HfO2 in Pca2_1, H–Sr defect pair (H_i–Sr_Hf) / r2SCAN meta-GGA (remark: the host may rearrange around Sr_Hf–H_i(+1)) / binding energy (positive if they attract) (Sr_Hf(0) + H_i(+1) → Sr_Hf–H_i(+1)): 0.24 eV
alpha-Al2O3 in R-3c, Cl on O's site next to Si on Al's site / HSE06 hybrid DFT (remark: Cl_O–Si_Al(-2) has rearranged away from the named sites; the host may rearrange around Cl_O–Si_Al(-2); the host may rearrange around Cl_O(-1)) / binding energy (positive if they attract) (Cl_O(-1) + Si_Al(-1) → Cl_O–Si_Al(-2)): 2.28 eV
α-quartz SiO2, Cu–C defect pair (Cu_i–C_O) / r2SCAN meta-GGA (remark: C_O–Cu_i(+3) may not be converged; the host may rearrange around C_O–Cu_i(+3)) / binding energy (positive if they attract) (C_O(+2) + Cu_i(+1) → C_O–Cu_i(+3)): -1.25 eV
InP, P–Cd defect pair (P_In–Cd_In) / HSE06 hybrid DFT / binding energy (positive if they attract) (Cd_In(-1) + P_In(+2) → Cd_In–P_In(+1)): 0.63 eV / binding energy (positive if they attract) (Cd_In(-1) + P_In(+1) → Cd_In–P_In(0)): 0.40 eV / binding energy (positive if they attract) (Cd_In(-1) + P_In(0) → Cd_In–P_In(-1)): 0.17 eV
GaAs, N–Mg defect pair (N_As–Mg_Ga) / HSE06 hybrid DFT / binding energy (positive if they attract) (Mg_Ga(-1) + N_As(0) → Mg_Ga–N_As(-1)): 0.85 eV
4H-SiC, B–B defect pair (B_C–B_C) / r2SCAN meta-GGA / binding energy (positive if they attract) (B_C(0) + B_C(+1) → B_C–B_C(+1)): 0.83 eV / binding energy (positive if they attract) (B_C(0) + B_C(0) → B_C–B_C(0)): 0.84 eV / binding energy (positive if they attract) (B_C(-1) + B_C(0) → B_C–B_C(-1)): 0.47 eV / binding energy (positive if they attract) (B_C(-1) + B_C(-1) → B_C–B_C(-2)): -0.47 eV
HfZrO4 in Pc, La on Hf's site next to Ta on Hf's site, an ordered alloy / r2SCAN meta-GGA (remark: the host may rearrange around La_Hf–Ta_Hf(+2); the host may rearrange around La_Hf(+1)) / binding energy (positive if they attract) (La_Hf(+1) + Ta_Hf(+1) → La_Hf–Ta_Hf(+2)): -0.03 eV
Si, C–C defect pair (C_i–C_Si) / HSE06 hybrid DFT / binding energy (positive if they attract) (C_Si(0) + C_i(0) → C_Si–C_i(0)): 1.52 eV / binding energy (positive if they attract) (C_Si(0) + C_i(-1) → C_Si–C_i(-1)): 1.42 eV